DFT results

Calculations on Zn2AlO2(BO3) (Pbam) with r²SCAN yield a V/N of 9 Å3/atom.

Calculations on the ReCu2Cl6 (10-11) surface (#150) (slab: large) with the study of adsorption in HSE06+D4 (starting from r2SCAN+rVV10's structures) yield a HSE06-D4 adsorption energy of CO of -0.88 eV.

Calculations on interstitial H in U3Pt4 (R-3) with r²SCAN yield a binding energy of a single interstitial H atom of -0.02 eV, a relaxation volume Ω_rel of an interstitial hydrogen atom of 3.7 Å^3 and a H-induced change in net cell magnetic moment (one atom added) of -0.22 μB.

With HSE, we obtain for Al2Te3 (#36) a V/N of 33 Å3/atom.

Calculations on NdFe4B (P6/mmm) with r²SCAN yield a V/N of 14 Å3/atom.

Calculations on MoGd2O6 (#15) with r²SCAN (remark: without LO-TO splitting) yield a highest-frequency Γ mode without LO–TO splitting of 867 1/cm.

Calculations on In17Cu5Se28 (#1) with HSE yield a computed electronic band gap of 0.3 eV.

Calculations on Pt3NiBa4Si4 (#146) with r²SCAN yield a bulk modulus B0 of 77 GPa.

Calculations on ZnTe2 (#113) with HSE yield a computed electronic band gap of 1.4 eV.

With r²SCAN, we obtain for Al2GaFeMn2 (#123) a formation energy per atom of -0.3 eV per atom.

Calculations on Ru5Sr6O18 (#14) with r²SCAN yield a density of 6.05 g/cm³, an energy relative to the most stable decomposition products of 3 meV/atom, a cohesive energy per atom of 5.30 eV per atom and an electronic density of states at the Fermi level N(EF) of 0.10 per eV per atom.

With r²SCAN, we obtain for Ti3LiO4 (#162) a V/N of 10 Å3/atom.